First-principles data

Calculations on interstitial H (charge -1; 2.1 Å into the 4H-SiC from the interface at the C face (000-1) of 4H-SiC; nearest its centre are H at 0.0 Å, C at 1.1 Å and C at 1.9 Å) in a stack of nitrogen-containing SiO2 on the ±(0001) surfaces of 4H-SiC with PBEsol on HSE06 geometries (remark: atoms' shifts narrowly missed their lab check; one small model of the interface) yield a C 1s ΔBE due to the defect (initial state, single atom, r = 1.1 Å from the defect centre) of -2.80 eV, a C 1s ΔBE due to the defect (initial state, single atom, r = 1.9 Å from the defect centre) of -1.65 eV, a Si 2p ΔBE due to the defect (initial state, single atom, r = 2.1 Å from the defect centre) of -0.26 eV, an initial-state Si 2p core-electron binding energy shift (ΔCEBE) induced by the defect on one atom lying 2.2 Å from its centre, the lower in value of 2 classes at that radius of -0.57 eV, an initial-state Si 2p core-electron binding energy shift (ΔCEBE) induced by the defect on one atom lying 2.2 Å from its centre, the higher in value of 2 classes at that radius of -0.42 eV and an initial-state C 1s core-electron binding energy shift (ΔCEBE) induced by the defect on one atom lying 2.4 Å from its centre, the lower in value of 2 classes at that radius of -0.69 eV.